[PBE] monoclinic ordered Sn₀.₂₅Si₀.₇₅O₂ [C2/m]: static relative permittivity = 15.4
[HSE06@PBE] triclinic GeO₆SiSn [P1], (001) in-plane biaxial strain of -3%: calculated VBM–CBM gap = 4.92 eV
[WC] Hf8Mo4CN3 [P-3m1] (remark: doubtful: it includes the strain energy of another functional's geometry): formation energy from the elements = -0.77 eV per atom
[EAM (force field)] monoclinic CoCuNi [Cm], uniaxially strained by -3% along [010]: total energy per atom referenced to zero strain = 7.279 meV per atom, uniaxial stress σ (positive in tension) = -7.264 GPa
[MACE-MPA-0 (machine-learned potential)] rhombohedral O₃SnZn [R32]: bulk modulus = 157 GPa
[SCAN] Ca4GeBr4 [P-43m]: calculated VBM–CBM gap = 0.69 eV
[PBE+rVV10L] monoclinic ordered Ge₀.₃₁₂₅Si₀.₆₈₇₅ [Pm], (001) in-plane biaxial strain of -0.5%: calculated smallest valence-to-conduction band gap at the same k-point = 0.475 eV
[r²SCAN] orthorhombic ordered In₀.₅Ga₀.₅P₀.₅Sb₀.₅ [Pmm2]: lowest Γ-point phonon frequency excluding acoustic modes (imaginary reported as negative) = 62.27 1/cm
[PET-OMAD-S (machine-learned potential)] tetragonal ordered SnS₀.₂Te₀.₈ [I4/mmm], (001) in-plane biaxial strain of +0.5%: V/N = 29.8 Å³/atom
[PBE+D4] wurtzite CdSe [P63mc]: hole effective mass (harmonic mean over directions) = 0.181 m0 [lab value: hole mass = 0.6 m_e]
[PET-MAD-S 1.6 (machine-learned potential)] rhombohedral ordered GaP₀.₅Sb₀.₅ [R3m]: V/N = 24.4 Å³/atom
[PET-MAD-S 1.6 (machine-learned potential)] hexagonal C₁₂LiMg [P6/mmm]: formation energy from the elements = 0.02 eV per atom